{"compound": "CuReO4", "space_group": "C2/c", "method": "HSE06", "calculated band gap [eV]": 1.1}
{"compound": "B7 Si5 U3", "space_group": "Pm", "method": "r2SCAN", "density [g/cm³]": 7.87, "energy above competing phases [meV/atom]": 189, "cohesive energy [eV/atom]": 5.78, "states at Fermi level [per eV per atom]": 0.42}
{"compound": "Ba1 Cr1 H1 O2", "space_group": "P4/mmm", "method": "r2SCAN", "magnetic moment [μB per atom]": 0.0}
{"compound": "Li3 N3 O1", "space_group": "R3m", "method": "r²SCANh", "calculated least direct gap [eV]": 5.19, "density [g/cm³]": 1.79, "energy above competing phases [meV/atom]": 96}
{"compound": "Co1 Fe2 Rh1", "space_group": "F-43m", "method": "PBE", "volume [Å³ per atom]": 13}
{"compound": "Eu1 Li2 O2", "space_group": "P-3m1", "method": "r2SCAN", "remark": "the magnetic order is undecided", "largest atomic moment [μB]": 6.66, "magnetisation [T]": 1.41, "size of the spin polarisation at Fermi level [%]": 100, "lead of parallel spins over the best other order [meV per magnetic atom]": 0.0}
{"compound": "Ag1 Ba1 Sb1", "space_group": "P63/mmc", "method": "HSE06", "calculated least direct gap [eV]": 1.09}
{"compound": "Fe3 Si1 W2", "space_group": "P63/mmc", "method": "r²SCAN with spin-orbit coupling in second variation", "orbital moment of the most magnetic atom in r2SCAN [μB]": 0.105}
{"compound": "NaTi2Cl6", "space_group": "R3", "method": "r²SCAN+U+rVV10", "remark": "the magnetic order is undecided", "largest atomic moment [μB]": 1.24, "magnetisation [T]": 0.17, "lead of parallel spins over the best other order [meV per magnetic atom]": -0.2}
{"compound": "Cs3 Ni1 O6", "space_group": "P-1", "method": "r²SCAN+U", "calculated band gap [eV]": 0.9}
{"compound": "Al1 Cr1 Mn1 Os1", "space_group": "F-43m", "method": "r2SCAN", "bulk modulus [GPa]": 171}
{"compound": "As3 Cd3 La1", "space_group": "P63/mmc", "method": "r2SCAN", "formation energy [eV per atom]": -0.7}
{"compound": "Ca1 Hf1 Li2 O4", "space_group": "I-4m2", "method": "r2SCAN", "magnetic moment [μB per atom]": 0.0}
{"compound": "As2 Rb1 Ta1", "space_group": "R-3m", "method": "r2SCAN", "formation energy [eV per atom]": -0.5}
{"compound": "Os1 Si1 Zr1", "space_group": "P-62m", "system": "without spin polarization", "method": "r2SCAN", "bulk modulus [GPa]": 225}
{"compound": "Ni4 Sc1 Si1", "space_group": "Cmmm", "method": "r2SCAN", "bulk modulus [GPa]": 184}